| compound | space group | system | functional | result |
|---|---|---|---|---|
| Ca6Sb3Br2Cl | P31m | - | DFT-PBEsol | electron effective mass 0.31 m_e |
| W4S5Se3 | Cm | ordered, space group Cm, 40% unlike pairs | PET-MAD-S 1.6+D3(BJ) (machine-learned potential) | volume 18.9 Å³/atom |